DFT results

## GdCdAsO in P4/nmm
PET-OMat-S (machine-learned potential) results
cell volume per atom: 19.8 A^3/atom

## MgLaAgGa2 in I-4m2
r2SCAN results
cell volume per atom: 21.6 A^3/atom

## Mg2VO3 in P-3m1
rSCAN results
remark: doubtful: a missing or small moment may come from starting with too little spin, or none
cell volume per atom: 9.0 A^3/atom

## Sr2MgPd4Sb3 in P-4m2, +3.6% biaxial strain in the (100) plane
PET-MAD-S 1.6 (machine-learned potential) results
cell volume per atom: 23.6 A^3/atom